| compound | space group | case | theory | remark | electron affinity (semilocal DFT) [eV] | E_vac − E_VBM (semilocal DFT) [eV] |
|---|---|---|---|---|---|---|
| InAl2N3 | P63mc | (10-10) surface | r²SCAN+rVV10 | - | 3.46 | 5.16 |
| GaMg2AgS4 | #121 | (110) facet | r2SCAN | - | 3.76 | 6.37 |
| zinc blende Ge0.5Si0.5 | #216 | (110) facet | r2SCAN | - | 4.22 | 5.00 |
| Ca5Si2N6 | C2/c | (11-1) surface | r²SCAN+rVV10 | about 0.5 eV more on a face of like energy | -0.01 | 2.65 |
| orthorhombic ZnGeN2 | #33 | (010) facet | r²SCAN+rVV10 | - | 4.03 | 6.33 |
| InGeTe3 | #162 | (0001) facet | r²SCAN+rVV10 | - | 4.71 | 5.44 |
| CdAs2 | #98 | (110) facet | r²SCAN+rVV10 | about 0.9 eV more on a face of like energy | 3.86 | 4.48 |
| AlScCO | #166 | (01-12) facet | r²SCAN+rVV10 | about 1.2 eV less on a face of like energy | 2.76 | 3.37 |
| InHgCuTe3 | #8 | (010) facet | r²SCAN+rVV10 | - | 4.49 | 4.66 |
| Hg2Sb3Cl | #15 | (110) facet | r²SCAN+rVV10 | - | 4.41 | 5.19 |
| Mo2ZrO8 | #15 | (001) facet | r²SCAN+rVV10 | about 0.8 eV more on a face of like energy | 5.08 | 8.41 |
| GaCaO2Cl | #12 | (001) facet | r²SCAN+rVV10 | - | 2.38 | 6.92 |
| Al3Ca3N5 | #2 | (10-1) facet | r²SCAN+rVV10 | about 0.5 eV more on a face of like energy | 0.06 | 3.23 |
| Al2MnO4 spinel | #227 | (100) facet | r²SCAN+U+rVV10 | - | 1.46 | 5.11 |
| BiErO3 | #161 | (10-10) facet | r²SCAN+rVV10 | from the mean of two faces 0.4 eV apart; a learned potential puts a cut that couldn't be used 0.28 J/m² lower; 4f levels left out | 2.15 | 5.63 |
| BaSr2MgSi2O8 | P-3m1 | (01-11) surface | r2SCAN | about 2.3 eV more on a face of like energy | -1.60 | 4.16 |
| V3ScO9 | #11 | (021) facet | r²SCAN+rVV10 | about 0.4 eV less on a face of like energy; the crystal distorts in a learned potential | 6.93 | 8.10 |
| calcium ferrite-type CaAl2O4 | Pnma | (101) surface | r2SCAN | about 3.9 eV less on a face of like energy | 2.28 | 7.75 |
| NiWO4 | P2/c | (010) surface | r²SCAN+rVV10 | - | 4.25 | 6.40 |
| MgZn2Te3 | Cc | (010) surface | r²SCAN+rVV10 | - | 3.28 | 5.59 |
| CdTlI3 | #62 | (001) facet | r²SCAN+rVV10 | - | 3.61 | 6.03 |
| Ag2CdSiO4 | I-4 | (001) surface | r²SCAN+rVV10 | the crystal distorts in a learned potential | 5.01 | 5.21 |
| Cu2Al2SeS3 | C2 | (001) surface | r2SCAN | from the mean of two faces 0.4 eV apart | 3.53 | 5.53 |
| Ca2BaI6 | #162 | (10-11) facet | r²SCAN+rVV10 | - | 2.51 | 6.73 |
| Kurrol's salt (NaPO3) | #14 | (10-2) facet | r²SCAN+rVV10 | - | 1.78 | 7.68 |
| Bi3O2Se3 | I4/mmm | (001) surface | r²SCAN+rVV10 | - | 4.48 | 5.07 |
| ZnV2O6 | Pbcn | (010) surface | r²SCAN+rVV10 | - | 6.23 | 8.67 |
| CoSi3P3 | #4 | (102) facet | r²SCAN+rVV10 | about 0.4 eV less on a face of like energy | 4.42 | 5.91 |
| Sr4TmO(BO3)3 | Cm | (010) surface | r²SCAN+rVV10 | from the mean of two faces 1.1 eV apart; a learned potential puts a cut that couldn't be used 0.37 J/m² lower; 4f levels left out | 1.16 | 5.82 |
| ReSc6O12 | #148 | (0001) facet | r²SCAN+rVV10 | - | 4.11 | 4.53 |
| HoO2H2Br | #11 | (001) facet | r²SCAN+rVV10 | 4f levels left out | 2.69 | 7.06 |
| In3YN4 | #8 | (11-1) facet | r²SCAN+rVV10 | from the mean of two faces 1.9 eV apart | 4.17 | 4.83 |